Relaxed structures from a DFT study of these cases:
- the reaction Zr(tfac)3* + Htfac(g) → Zr(tfac)4* + H* (on O) (tfac = trifluoroacetylacetonate) at a top Zr atom (originally bonded to 6 O) on bare monoclinic ZrO2(-111)
- the reaction Zr(tfac)4* + 4 H* (on O) → Zr vacancy holding 4 H + Zr(tfac)4(g) (tfac = trifluoroacetylacetonate) at a top Zr atom (originally bonded to 6 O) on bare monoclinic ZrO2(-111)
- the reaction Zr* + 4 Htfac(g) → Zr vacancy holding 4 H + Zr(tfac)4(g) (tfac = trifluoroacetylacetonate) at a top Zr atom (originally bonded to 6 O) on bare monoclinic ZrO2(-111)
- the etch reaction ZrO2(s) + 4 Htfac(g) → Zr(tfac)4(g) + 2 H2O(g) (tfac = trifluoroacetylacetonate) of bulk ZrO2 (P21/c)
- a top Zr atom (originally bonded to 6 O) carrying 3 tfac (the surface has 3 H on its O atoms; tfac = trifluoroacetylacetonate) on bare monoclinic ZrO2(-111)
- a top Zr atom (originally bonded to 6 O) carrying 4 tfac (the surface has 4 H on its O atoms; tfac = trifluoroacetylacetonate) on bare monoclinic ZrO2(-111)

They can include metastable forms and reference structures, such as a clean host or a free molecule. Learned potentials proposed many of the starting structures, and made any amorphous part.

A slab (C20F12H20O80Zr36), relaxed in r2SCAN+rVV10 with the first 36 atoms held:
168
Lattice="11.9703 0 0 -4.9808 11.1149 0 0 0 27.5" pbc="T T F"
O 8.003 3.232 6
O 2.352 6.937 6
O -3.298 10.642 6
O 10.682 0.442 6.446
O 5.031 4.147 6.446
O -0.619 7.852 6.446
O 4.436 0.532 6.537
O -1.214 4.237 6.537
O 5.106 7.942 6.537
O 8.232 0.659 6.926
Zr 9.528 2.347 6.899
O 2.582 4.364 6.926
Zr 3.877 6.052 6.899
O -3.069 8.069 6.926
Zr -1.773 9.757 6.899
O 1.8 2.027 7.142
O 8.12 5.732 7.142
O 2.47 9.437 7.142
Zr 3.832 2.599 7.155
Zr -1.819 6.304 7.155
Zr 4.501 10.009 7.155
Zr 6.307 0.128 7.431
Zr 0.589 0.353 7.428
Zr 0.657 3.833 7.431
Zr 6.909 4.058 7.428
Zr 6.976 7.538 7.431
Zr 1.258 7.763 7.428
O 5.876 2.143 7.948
O 0.226 5.848 7.948
O 6.546 9.553 7.948
O -0.562 2.257 8.149
O 5.758 5.962 8.149
O 0.108 9.667 8.149
O 8.593 3.098 8.498
O 2.943 6.803 8.498
O -2.708 10.508 8.498
O 3.764 2.964 9.144
O -1.856 6.673 9.144
O 4.435 10.37 9.127
O 6.691 0.209 9.507
O 1.047 3.919 9.519
O 7.367 7.625 9.511
O 0.251 0.317 9.718
O 0.918 7.709 9.749
O 6.552 4.009 9.756
Zr 6.22 9.479 10.03
Zr 5.534 2.075 10.089
Zr -0.116 5.765 10.072
O 4.237 0.471 10.179
O -1.4 4.167 10.211
O 4.931 7.874 10.219
Zr -0.282 2.297 10.263
Zr 6.033 6.007 10.31
Zr 0.409 9.705 10.269
Zr 8.605 3.567 10.516
Zr 2.974 7.309 10.511
Zr -2.685 11.015 10.501
O 9.744 1.726 10.592
O 4.081 5.431 10.602
O -1.535 9.14 10.616
Zr -2.831 7.572 10.746
Zr 8.427 0.152 10.771
Zr 2.829 3.823 10.782
O 8.12 5.607 11.014
O 1.743 1.899 11.111
O 2.475 9.297 11.077
O 7.289 1.969 11.308
O 1.657 5.681 11.32
O -3.992 9.41 11.264
O 5.217 10.366 11.594
O 4.518 2.905 11.696
O -1.096 6.594 11.72
O 0.503 10.32 12.249
O -0.237 2.771 12.337
O 6.048 6.397 12.372
O 8.859 3.648 12.641
O -2.415 11.066 12.639
H -1.058 3.101 12.736
O 3.329 7.359 12.678
O -3.19 7.478 12.828
O 8.152 0.096 12.897
O 2.465 3.769 12.924
Zr 7.822 5.46 13.135
Zr 1.475 1.792 13.306
Zr 2.118 9.273 13.34
Zr 2.092 5.797 13.372
Zr -3.596 9.468 13.419
Zr 7.717 2.148 13.509
O 6.501 3.918 13.519
O 0.899 7.592 13.482
O 0.225 0.162 13.636
O 6.394 8.828 13.636
Zr 5.226 10.581 13.561
Zr -1.138 7.072 13.706
Zr 4.526 3.32 13.785
Zr -0.485 10.996 13.823
O 5.779 1.562 13.879
Zr 5.097 7.257 14.013
O -1.564 9.081 14.017
O 9.724 1.395 14.307
O 3.276 1.676 14.348
O 0.254 5.414 14.332
O 3.916 5.42 14.283
O 3.975 9.134 14.36
O 9.425 5.667 14.513
H 0.049 4.487 14.585
H 10.418 1.963 14.682
O 0.997 10.063 14.775
O 0.499 2.701 14.924
O 6.937 6.323 14.872
O 7.99 2.848 15.648
O -3.831 9.472 15.593
H 0.934 2.819 15.773
O 4.905 3.467 15.979
H 6.856 0.618 16.099
Zr 8.366 6.083 16.213
O 5.051 7.423 16.243
O -1.9 7.5 16.184
H 0.55 0.745 16.437
H 3.103 1.729 16.534
C 8.332 2.107 16.61
F 0.711 7.642 16.604
C -3.354 10.038 16.607
H 3.452 11.09 16.553
H 3.13 5.863 16.722
C 7.7 0.76 16.772
C -1.469 8.486 16.882
C 4.651 3.066 17.135
O 9.774 4.752 17.098
C 0.808 0.015 17.213
C -2.097 9.672 17.163
O 7.033 4.882 17.343
C 3.374 2.325 17.404
C 4.728 7.095 17.399
C 9.354 2.442 17.541
C -0.105 8.198 17.51
H 6.855 10.682 17.543
H 2.583 3.067 17.564
C 10.028 3.638 17.639
C 3.45 6.354 17.64
O 7.698 7.553 17.586
H 7.382 0.614 17.807
F 0.36 4.13 17.797
H 2.679 7.068 17.943
H -1.645 10.323 17.898
F 0.499 9.289 18
H 1.282 0.498 18.063
H 9.663 1.652 18.211
H 3.438 1.719 18.307
C 5.487 3.327 18.255
C 6.56 4.19 18.287
H 3.56 5.63 18.449
C -0.696 3.71 18.534
F -0.239 7.319 18.521
C 5.516 7.451 18.548
C 6.863 7.691 18.546
F -0.351 2.528 19.071
H 5.208 2.87 19.195
F -0.858 4.581 19.531
H 5.013 7.454 19.507
F 8.257 5.184 19.633
C 7.209 4.358 19.678
C 7.509 8.213 19.84
F 7.478 9.57 19.838
F -3.181 7.855 19.938
F 7.632 3.18 20.172
F 6.328 4.861 20.563
F 6.872 7.808 20.945
